Calculated properties

Compound & System & Functional & Nb-Cl distance (bond that the reaction breaks) [Å] & Nb-Cl Mayer bond order (bond that the reaction breaks) & Al-C distance (bond that the reaction breaks) [Å] & Al-C Mayer bond order (bond that the reaction breaks) & Nb-C distance (bond that the reaction forms) [Å] & Nb-C Mayer bond order (bond that the reaction forms) \\
\hline
an intermediate of the gas-phase ligand exchange Nb(CH3)Cl4 + Al(CH3)3 → Nb(CH3)2Cl3 + Al(CH3)2Cl & singlet, with both the old and the new bonds & ωB97X-D3(BJ) & 2.66 & 0.48 & 2.19 & 0.40 & 2.31 & 0.80 \\